* CoCrMn2 in P4/mmm, (110) surface, 4.0 Å film: PBEsol (remark: doubtful) N(E) within ~0.2 eV of EF 1.048 states/eV per atom, spin polarization ratio near the Fermi energy -1.28 %, largest on-site spin moment 2.700 μ_B
* LiBC (lithium borocarbide) in P-6m2: r2SCAN N(E) within ~0.4 eV of EF 0.041 states/eV per atom, isotropic shear modulus μ (Hill approximation) 125.5 GPa, Young's modulus E in the Hill approximation 297.8 GPa, elastic stiffness constant C11 666.6 GPa, elastic stiffness constant C12 92.05 GPa, elastic stiffness constant C13 -14.45 GPa
* AsCu3S4 in P-43m, Ag(As) defect, 1 in 4: PBEsol substitution energy E_sub 0.6 eV
* Ag2Al in Cm, neutral Ag vacancy (site 1 of 4), 36-atom cell, Al-rich: r2SCAN+SOC (remark: doubtful: it includes the strain energy of another functional's geometry) formation energy E_f 0.7 eV
* BaMgO2 in P4/nmm, (100) surface, 5.9 Å film: HSE06 IP 4.8 eV
* Pd3Ni3Ge2Si in P31m: HSE06 N(E) within ~0.4 eV of EF 0.204 states/eV per atom
* B2 AlPd in Pm-3m, Co(Al) defect, 1 in 16: PBEsol (remark: doubtful) total magnetic moment per cell 0.944 μ_B
* TiTa8 in I4/mmm, (110) surface, 13.9 Å film: PET-OMat-S (machine-learned potential) surface energy per unit area 2.2 J/m^2